First-principles data

PBEsol ΔSCF on r2SCAN+rVV10 geometries run on hydroxylated α-Al2O3(0001), with 15.3 bridging OH per nm², Al atom (bonded to 2 C and Cl, and to O of the surface) of intact adsorbed AlMe2Cl, coverage 0.73 per nm² (remark: not checked against measurements) finished: shift in Al 2p3/2 binding energy from that of Al bonded to 2 C and Cl in gas-phase dimethylaluminum chloride (DMAC) = -2.94 eV
LAK ΔSCF on r2SCAN geometries run on o-Hf₀.₅Zr₀.₅O₂ layer with TiN(111) contacts on both sides and a surplus of 5.6 O atoms per nm², O atom (bonded to 3 Ti at 2.03 to 2.64 Å and 2 Hf at 2.14 to 2.27 Å; 2.3 Å from the defect's centre; 1.5 Å into the orthorhombic Hf0.5Zr0.5O2 from the electrode's outer plane that the polarization points towards) at F on O's site (2.0 Å into the orthorhombic Hf0.5Zr0.5O2 from the electrode's outer plane that the polarization points towards) in a stack (remark: atoms' shifts narrowly missed their lab check; one small model of the interface; the oxide has a head-to-head domain wall) finished: O 1s core-level shift relative to the same atom in the defect-free structure = -0.34 eV
RPBE//r2SCAN+rVV10 run on chlorine-passivated (2×1) reconstruction of the germanium (001) surface, outside the reaction site, reaction Si3H8(g) → Si2H5* + SiH3* (dissociative adsorption) at the two atoms of one dimer (bare Ge and bare Ge), 2.56 nm² slab cell (remark: r2SCAN+rVV10 missed its lab check on barriers; one fragment hasn't reached its own site; other bonds change too) finished: barrier for the reverse reaction = 0.06 eV
harmonic transition-state theory on optB88-vdW//rev-vdW-DF2 run on reaction Mo(Cp)* + H* → Mo* + CpH* on Mo(110) (remark: the same calculation in rev-vdW-DF2 missed its lab check on barriers; the saddle is only one stage's, and another may be higher; the barrier may be far too high, as the path may not begin at the reactant's lowest pose; DFT didn't follow the whole path) finished: common logarithm of the rate constant of the forward reaction in s⁻¹ per site, at 200 °C and unit coverages = 2.5, common logarithm of the rate constant of the forward reaction in s⁻¹ per site, at 300 °C and unit coverages = 4.3, common logarithm of the rate constant of the forward reaction in s⁻¹ per site, at 400 °C and unit coverages = 5.5, 300 °C reverse rate constant per site at unit coverages, log10(k/s⁻¹) = 10.6
HSE06-D3(BJ)//r2SCAN+rVV10 with a ωB97M-V cluster correction run on 2×1-reconstructed Si(001) with rebonded SB steps, otherwise H-terminated, reaction CH3* + H* → CH4(g) (recombinative desorption) at the two atoms of the upper terrace's last dimer (Ge-CH3 and Ge-H), 4.73 nm² slab cell (remark: not checked against measurements) finished: reaction energy including product desorption = 1.23 eV, energy change of reaction up to the adsorbed products = 1.03 eV, desorption energy of the gas-phase product = 0.20 eV
r2SCAN+rVV10 on r2SCAN geometries run on initially bare Si(100), with buckled dimers (p(2×2)), then modified (added HCl: 5.1 per nm²), recoil ejection of SiHCl from the surface, kick along the outward normal to the group SiHCl as a whole, which has 2 Si-Si bonds to the surface and whose Si lies 1.93 Å below the highest atom, 1.18 nm² cell at 0 K (remark: the same calculation in r2SCAN missed its lab check on differences between elements' cohesive energies) finished: neutral SiHCl removal energy at frozen geometry = 4.63 eV
harmonic transition-state theory on rev-vdW-DF2 run on cyclo[CH₂CH₂CH₂CH₂CHCH]* → cyclo[CH₂CH₂CH₂CHCHCH]* + H* on Ru(101̄1) (remark: this method missed its lab check on barriers) finished: log₁₀ of the forward rate constant k_f (s⁻¹) at 200 °C = 11.9, log₁₀ of the forward rate constant k_f (s⁻¹) at 300 °C = 12.0, log₁₀ of the forward rate constant k_f (s⁻¹) at 400 °C = 12.2, 300 °C reverse rate constant per site at unit coverages, log10(k/s⁻¹) = 6.4, log₁₀ of the surface reaction probability per collision from the gas phase at 300 °C = 0.0
rev-vdW-DF2 run on the reaction dmap* + H2O* → Hdmap* + OH* on Cu(111), Hdmap: 1-dimethylamino-2-propanol, dmap: 1-dimethylamino-2-propoxide (remark: not checked against measurements) finished: reaction energy at infinite separation of the adsorbed species = 0.30 eV
r2SCAN+rVV10 run on polar orthorhombic (Pca21) Hf0.5Zr0.5O2 with Al on 6.25% of the cation sites and compensating vacancies on 1.56% of the O sites, (001) film at 0% biaxial strain, one quasi-random Hf15Zr15Al2O63 cell (remark: not checked against measurements) finished: lattice constant a = 5.240 Å, b-axis length = 5.019 Å, unit-cell parameter c = 5.052 Å
HSE run on aluminum nitride, Se_N defect (remark: this method missed its lab check) finished: q_max (stable charge states) = 1 e, lowest stable charge state = 0.00 e
r²SCAN run on amorphous InGaZnO4, In atom (neighbours O at 2.04, 2.07, 2.08, 2.19 and 2.27 Å; nearest metal Ga at 2.92 Å; 2.31 Å from the defect) at an O vacancy (charge +2; the missing O was bonded to 2 In and 1 Ga; nearest metals In at 2.3 Å, Ga at 2.9 Å, In at 3.0 Å, Ga at 3.7 Å and Ga at 3.8 Å) (remark: such values missed their lab check, which had only other elements; a learned potential made the glass) finished: ¹¹⁵In quadrupolar coupling constant C_Q = -302 MHz, electric field gradient asymmetry parameter = 0.50
rev-vdW-DF2//r2SCAN+rVV10 run on amorphous Si₃N₄ film surface with NH₂ and NH site densities of 4.3 and 4.3 nm⁻², respectively, reaction N-H* + MoCl5 → N-MoCl4* + HCl at a full inhibitor layer of 2,2,6,6-tetramethyl-3,5-heptanedione (enol) (bound by Hthd + NH2* → C11H19O2* + NH3; 1.7 per nm²), less one molecule per cell,, lateral cell area: 1.16 nm² (remark: not checked against measurements; an unconfirmed saddle; its edge-sharing tetrahedra may be unusually reactive; one patch of a glass that a learned potential made; the adsorbed precursor is ionized, so this holds only at about one per cell; the reference layer relaxed to a lower form; the slab has a lower form) finished: reaction barrier from the adsorbed state = 0.15 eV